| Crystal | Case | Method | Remark | Zn 2p3/2 binding energy (referenced to the vacuum level of the adsorbate-free surface, calibrated to one measured line) [eV] |
|---|---|---|---|---|
| hydroxylated wurtzite ZnO(0001), with 5.6 bridging OH per nm² | surface Zn atom (bonded to 4 O; 1.3 Å below the adsorbate-free surface's top heavy atom; one of 3 alike) beside reacted GaMe3 (split into C2H6Ga (on O) and CH3 (on Zn)), coverage 0.92 per nm² | HSE06 ΔSCF on r²SCAN+rVV10 geometries | its lab check passed, but had no case like this; the slab has an unscreened polarization field; the slab's own field lowers the top's lines by roughly 0.2 eV against the substrate's; its calibration, in a metal, may not carry over; other products may be lower | 1024.76 |
| amorphous InGaZnO4 with 6.9 OH groups/nm² | surface Zn atom (bonded to 3 O, and to Cl of the adsorbate; 0.8 Å below the adsorbate-free surface's top heavy atom) beside intact adsorbed Si2Cl6, θ = 0.86 nm⁻² | PBEsol ΔSCF on r²SCAN+rVV10 geometries | its lab check passed, but had no case like this; one small patch, and a learned potential made the glass; the surface is metastable, as it has a lower form; its calibration, in a metal, may not carry over; at best metastable, as a reacted form is lower; a bond of the surface opens | 1026.60 |